First-principles data

amorphous In-Ga-Zn oxide (In:Ga:Zn = 2:1:1), O atom (neighbours Zn at 1.87 Å (which has 4 O), In at 2.16 Å (6 O), In at 2.25 Å (5 O), In at 2.26 Å (5 O); 2.75 Å from the defect) at an O vacancy (charge +2; the missing O was bonded to 3 In and 1 Zn; nearest metals In at 2.2 Å, In at 2.2 Å, In at 2.4 Å, Zn at 2.9 Å and In at 3.6 Å), 1 eV broadening, energy scale calibrated to ZnO's measured peak by LAK with a full core hole on r²SCAN geometries (remark: such values missed their lab check; a learned potential made the glass; includes a lasting rearrangement of the glass) -> O K-edge absorption onset at a cross section of 0.25 Mb 531.47 eV, O K-edge XAS centroid (528–548 eV) 538.49 eV, energy position of peak 1 of 4 in the O K-edge X-ray absorption near-edge structure 533.8 eV, photon energy of O K-edge absorption peak 2 of 4 538.4 eV, photon energy at the 3rd of 4 O K-edge absorption maxima 541.8 eV, position of the 4th of 4 absorption peaks at the O K edge 543.6 eV
amorphous In-Ga-Zn oxide (In:Ga:Zn = 1:1:4), O atom (of those within 4 Å) whose 1s level changes most at an O vacancy (charge +2) by r²SCAN with half a core hole (remark: such values missed their lab check; a learned potential made the glass; some sites include a lasting rearrangement of the glass) -> mean O K-edge absorption onset over 16 sites (cross-section threshold 0.25 Mb, 1 eV broadening, calibrated to the measured ZnO peak) 531.72 eV, 16-site minimum of the O K-shell photoabsorption threshold Eth (0.25 Mb crossing, 1 eV smearing, calibrated to the experimental ZnO peak position) 530.83 eV, upper end of the range of oxygen K-edge onsets across 16 sites (defined at 0.25 Mb, 1 eV spectral broadening, energy axis calibrated with the measured ZnO peak) 533.08 eV, 1σ scatter of the O K-edge XAS onset over 16 sites 0.58 eV, average K-edge X-ray absorption threshold of the 4 oxygen sites bound to 1 In, 1 Ga and 1 Zn, taken where the cross section reaches 0.25 Mb with 1 eV broadening and calibration against the measured peak of ZnO 531.56 eV, O K-edge XAS leading-edge position at a cross section of 0.25 Mb, averaged across the 3 absorbing atoms each bonded to 4 Zn, with 1 eV broadening and energies calibrated to the measured ZnO peak 531.79 eV